DFT results

Formula; Space group; Case; Theory; Remark; Result
IrAl; Pm-3m; free-standing 0.85 nm thick (110) film, 4 atomic layers, 300 K, current along [1-10]; RPBE on rescaled r2SCAN geometries; not checked against measurements; "Sharvin conductance per unit width with EF shifted by -0.2 eV 7.36 G₀/nm; Sharvin conductance per unit width with EF shifted by -0.1 eV 6.75 G₀/nm; Sharvin conductance per unit width with EF shifted by +0.1 eV 5.91 G₀/nm; Sharvin conductance per unit width with EF shifted by +0.2 eV 5.46 G₀/nm"
wurtzite AlN with Gd on 16.7% of the cation sites; -; stress-free, one quasi-random Al40Gd8N48 cell, lowest unconstrained path found for polarization reversal in 48 formula units; r2SCAN; not checked against measurements; switching barrier Eb 61.0 meV per formula unit
C (carbon); Fd-3m; C primary knock-on atom (PKA), PKA coordinated by 4 C, 184-atom supercell, 0 K, recoil direction [-1 -0.52 -0.09], 43° from the direction to a bonded neighbor, impact parameter 0.8 Å with the C atom 2.4 Å ahead; r2SCAN molecular dynamics; not checked against measurements; "stored defect energy after relaxation (39.1 eV PKA) 11.84 eV; stored defect energy after relaxation (42.8 eV PKA) 20.29 eV"
4H-silicon carbide; -; germanium–hydrogen complex (Ge_Si–H_i), 4H polytype, charge +1, Cs symmetry, local vibrational mode: the highest of 2, mainly a stretch of C-H; RPBE at r2SCAN's lattice; -; ν_harm 2677 cm-1
P42/nmc-phase ZrO2 whose cation sites are 6.25% Ni and whose O sites are 3.12% vacant, the vacancies compensating the dopant; -; relaxed lattice parameters and positions (zero stress), one Zr30Ni2O62 SQS, no configurational averaging; LDA; the same calculation in r2SCAN+rVV10 missed its lab check; "mean static k value at fixed strain 36.3; ε_min^S (static, smallest principal value) 22.0; middle eigenvalue of the static dielectric tensor at fixed strain 39.4; highest principal static k value at fixed strain 47.7"
oxygen vacancy complexed with nitrogen in the vicinity of the interface of amorphous Al2O3 with bixbyite-type In2O3(001); -; 5.2 angstroms inside the Al2O3 (amorphous) from interface 1; TASK; "one site in one model; a metastable level in HSE06; the same calculation in HSE06 missed its lab check"; 0/-1 transition level above the VBM of bixbyite In2O3 1.78 eV
gas-phase reaction Ru(chd)(CO)3 → Ru(chd)(CO)2 + CO; -; chd: 1,3-cyclohexadiene; CCSD(T)//PBE0-D3(BJ); the same calculation in ωB97M-V missed its lab check; ΔH_298K of reaction 161.9 kJ mol⁻¹
RuSi (ruthenium monosilicide); Pm-3m; V_Ru–C complex, C coordinated by 2 Si and 3 Ru, vacancy formation energy included, C referenced to diamond and removed Ru to elemental Ru; r2SCAN+rVV10 on rescaled r2SCAN geometries; not checked against measurements; solution energy without ZPE correction 4.62 eV
gaseous Al(NMe2)2; -; name: bis(dimethylamido)aluminium; ωB97M-V//ωB97X-D3(BJ); -; "Al 3s character of the orbital vacated on vertical ionization 37 %; Al 3p character of the orbital vacated on vertical ionization 32 %; N 2p character of the orbital vacated on vertical ionization 15 %; N 2s character of the orbital vacated on vertical ionization 4 %; C 2p character of the orbital vacated on vertical ionization 4 %; hole-orbital weight outside the occupied free-atom shells (vertical ionization) 5 %"
Si4O5N2/Si(001); -; "O atom (bonded to 2 Si at 1.62 to 1.67 Å with an angle of 129°; 1.9 Å from the defect's centre; 5.2 Å into the amorphous Si4O5N2 from the interface) at a Si dangling bond (backed by two N and one O) with added F (charge 0; 4.1 Å into the amorphous Si4O5N2 from the interface) in a stack"; r2SCAN ΔSCF on HSE06 geometries; "atoms' shifts narrowly missed their lab check; one small model of the interface"; defect-induced shift in the O 1s binding energy of the same atom 0.30 eV
diamond cubic Si; Fd-3m; interstitial W, charge +1, spin 1/2, about C3v symmetry; HSE06; sensitive to the k-mesh; "total silicon spin population 0.60 electrons; total tungsten spin population 0.40 electrons"
α-calcium fluoride; -; vacancy–fluorine complex (V_Ca–F_i), charge -1, atom: Ca with 8 F at 2.22 to 2.74 Å, 3.7 Å from the defect; r2SCAN; -; "Ca Bader charge q (ground state) 1.68 e; Bader charge difference Δq of Ca (defective minus pristine crystal) -0.01 e"
NiAl(110) + 26.0 F/nm² (adsorbed on the bare surface); -; surface area of 0.92 nm² per cell; r2SCAN+rVV10; a rebuilt layer, which a real surface needn't reach; "initial mean Bader charge on lifted surface Al with 3 bonds to added F 1.68 e; post-modification mean Bader charge, lifted surface Al bonded to 3 added F 2.24 e; initial mean length of the Al–Ni back bonds that survive modification, for surface Al that ends up lifted and bonded to 3 added F 2.482 angstrom; mean intact Al–Ni back-bond length after modification for a raised surface Al atom bound to 3 added F 2.438 angstrom"
amorphous InGaZnO_x (In/Ga/Zn molar ratio 1/3/6); -; "O atom (bonded to 2 In, 1 Ga and 1 Zn; 2.80 Å from the defect) at an O vacancy (charge 0; the missing O was bonded to 2 In, 1 Ga and 1 Zn; nearest metals Zn at 1.8 Å, In at 1.8 Å, Ga at 2.3 Å, In at 2.6 Å and Zn at 3.3 Å)"; LAK on r2SCAN geometries; "such values missed their lab check; a learned potential made the glass; it may ionize in a larger cell; the sign means little, as η is near 1"; C_Q (e²qQ/h) of ¹⁷O 1.75 MHz
splitting of a free, rearranged SiH2I2⁺ ion into neutral SiH2I and a singly charged iodine cation; -; -; ωB97M-V//ωB97X-D3(BJ); not checked against measurements; D(0 K) 4.06 eV
wurtzite AlN co-doped with 12.5% Mg and 12.5% Hf on the cation sublattice, with the dopants filling adjacent basal planes one after another; -; single-domain configuration, supercell of Al36Mg6Hf6N48, σij = 0 for all components; r2SCAN+rVV10; not checked against measurements; "elastic stiffness C11 338 GPa; elastic stiffness C12 122 GPa; elastic stiffness C13 113 GPa; elastic stiffness C33 321 GPa; elastic stiffness C44 80 GPa"
conversion of adsorbed CH3CN and adsorbed oxygen into adsorbed CH2CN and adsorbed OH on Ni(111); -; -; harmonic transition-state theory on rev-vdW-DF2; this method missed its lab check on barriers; "common logarithm of the rate constant of the forward reaction in s⁻¹ per site, at 200 °C and unit coverages 0.1; common logarithm of the rate constant of the forward reaction in s⁻¹ per site, at 300 °C and unit coverages 2.3; common logarithm of the rate constant of the forward reaction in s⁻¹ per site, at 400 °C and unit coverages 3.8; log10 of the reverse reaction rate per site in s⁻¹ at unit coverages and 300 °C 6.6"
formation of Si(OH)3(CH2CH2CH2NH2) and SiH3(OH) from Si(OH)2(OSiH3)(CH2CH2CH2NH2) and H2O in aqueous solution; -; pure water as a continuum only, non-dissociated solutes at 1 mol/L; r2SCAN-D4/SMD//B3LYP-D4; checked against only a few measurements; reaction free energy at 25 °C 8.3 kJ mol⁻¹
amorphous gallium-zinc oxide (2:1 Ga:Zn); -; "O atom (bonded to 2 Ga and 1 Zn; 2.77 Å from the defect) at interstitial H (charge +1; as a hydroxyl; nearest metals Ga at 2.4 Å, Zn at 2.5 Å, Ga at 2.7 Å, Ga at 2.8 Å and Zn at 2.8 Å)"; r2SCAN; "not checked against measurements; a learned potential made the glass; without the cell's charged background, about 0.2 eV higher per unit of positive charge; with the core hole its sign may differ"; "initial-state ΔBE(O 1s) vs. the O mean in the defect-free film 0.15 eV; initial-state oxygen 1s core-electron binding energy minus that of the same atom without the defect 0.21 eV"
N2H4 on clean monoclinic HfO2(-111); -; adsorbed without dissociation, 0.76/nm²; HSE06-D3//r2SCAN+rVV10; -; energy of adsorption, negative when adsorption is favorable -1.97 eV
the Si vacancy on Si-terminated B20 RhSi(111); -; ideal cut, lowest-energy termination; r2SCAN + transition-state theory with r2SCAN vibrations; "this method missed its lab check on pure metals' adatoms; this ideal face wouldn't be stable in equilibrium"; "log10 of the defect diffusion coefficient in cm²/s at 300 °C -11.3; log10(δD_s / cm³ s⁻¹) at 100 °C, stoichiometric crystal -30.2; log10(δD_s / cm³ s⁻¹) at 300 °C, stoichiometric crystal -23.3; log10(δD_s / cm³ s⁻¹) at 400 °C, stoichiometric crystal -21.4"
InGaZnO4 (R3m) containing 3.1×10²¹ cm⁻³ of Si_Ga defects (25% of Ga sites); -; gallium and zinc occupying different crystal layers, neutral dopant superlattice, r2SCAN cell parameters of the undoped host, SOC excluded; HSE06 on r2SCAN geometries; this method missed its lab check; computed bandgap shift upon doping, measured between the host-like band edges -0.258 eV
a single Rh adatom at an A step (with a square microfacet), with Si in every second site of its edge, of Rh(111); -; -; transition-state theory on PBEsol; "the same calculation in r2SCAN+rVV10 missed its lab check on barriers; the adatom is metastable, as it's lower once it enters or rearranges the surface; the added element's arrangement is assumed; only a scale, as the barrier is under 3 kT"; hop frequency per pathway on the terrace at 400 °C 1.3e+11 s⁻¹
gaseous 2,2,2-trifluoroethanol (CF3CH2OH); -; C atom (bonded to 2 H, O and C), free molecule; r2SCAN+rVV10; -; "shortest C-H bond distance 1.09 angstrom; C-H bond length (max) 1.10 angstrom; C-O bond distance 1.40 angstrom; length of the C–C bond 1.51 angstrom"
PO(OMe)3 adsorbed on α-cristobalite SiO2(101) with 4.9 single silanols per nm²; -; coverage 0.61 per nm², intact; ωB97M-V//r2SCAN+rVV10; the same calculation in r2SCAN+rVV10 missed its lab check; energy of adsorption, negative when adsorption is favorable -1.05 eV
Zr3AlN; Cmcm; after r2SCAN structural relaxation, unit cell with a < c < b; LAK + Boltzmann transport with a constant mean free path; "the same calculation in r2SCAN missed its lab check; so anisotropic that a polycrystal's value can lie far from the mean"; "initial slope dρ_H/dB of the ordinary Hall resistivity for B ∥ a at 295 K (negative if electron-like) 16.0 ×10⁻¹⁰ m³/C; 295 K ordinary Hall coeff. (low field, B along b, − for electrons, + for holes) 1.28 ×10⁻¹⁰ m³/C; low-field ordinary Hall coefficient RH at 295 K for B ∥ c -1.04 ×10⁻¹⁰ m³/C; directionally averaged low-field Hall coefficient R0 at T = 295 K 5.41 ×10⁻¹⁰ m³/C"
dangling bond on Si back-bonded to one Ge, one O and one Si near the interface between SiO2 and Si0.5Ge0.5(001) strained to the Si lattice; -; 0.7 Å into the Si0.5Ge0.5 from interface 2, total charge +1, reaction: among the atoms of Si-H + H in a bond of the channel, a step that breaks Si-H and Si-H and forms Si-Si and H-H; r2SCAN + harmonic transition-state theory; "one path at one site in one model; a more direct path may be much lower; only H's modes are counted; no tunnelling; the same calculation in HSE06 missed its lab check"; "KIE (kH/kD) of the forward reaction at 125 °C 3.5; KIE (kH/kD) of the forward reaction at 400 °C 2.2; ratio of reverse rate constants for H and D, kr(H)/kr(D), at 125 °C 4.6; ratio of reverse rate constants for H and D, kr(H)/kr(D), at 400 °C 2.9"
BCl3 adsorbed on amorphous Si3N4 with 4.3 NH2 and 4.3 NH per nm²; -; coverage 0.86 per nm², intact; r2SCAN+rVV10; "one small patch, and a learned potential made the glass; the surface is metastable, as it has a lower form"; "Q_Bader(adsorbate), net -0.08 e; vacuum-level change caused by the adsorbate 1.48 eV"
SrPd5; P6/mmm; (10-10) top surface, current along [0001], single crystal with fully diffuse surfaces; r2SCAN + a Boltzmann size-effect model; "not checked against measurements; its bulk resistivity comes from a calculation that missed its lab check"; "ρ(295 K) of a square wire, w = h = 5 nm 26.3 uOhm cm; ρ(295 K) of a square wire, w = h = 10 nm 21.9 uOhm cm; ρ(295 K) of a square wire, w = h = 20 nm 19.5 uOhm cm"
amorphous In-Ga oxide (In:Ga = 1:2); -; "Ga atom (bonded to 4 O; to 5 O without the defect; 2.75 Å from the defect) at interstitial H (charge -1; as H on metal; nearest metals In at 1.9 Å, In at 1.9 Å, Ga at 2.7 Å, Ga at 2.8 Å and Ga at 3.3 Å)"; HSE06 on r2SCAN geometries; "such values missed their lab check; a learned potential made the glass; usually not the lowest form at this charge"; ⁷¹Ga quadrupole coupling C_Q (eQV_zz/h) -22.1 MHz
OH⁺ + Ru(OH)2 + 2e⁻ fragmentation channel of gas-phase Ru(OH)3 under electron impact; -; -; PBE0-D3(BJ)//ωB97X-D3(BJ); not checked against measurements; thermochemical reaction threshold ΔE(0 K) 15.92 eV
wurtzite AlN with Mg on 8.33% of the cation sites and Si on 8.33% of the cation sites; -; (0001) film at -3% biaxial strain, one quasi-random Al40Mg4Si4N48 cell; r2SCAN+rVV10; -; "average Bader charge of Al 2.50 e; average Bader charge of Mg 1.69 e; average Bader charge of Si 3.16 e; average Bader charge of N -2.49 e"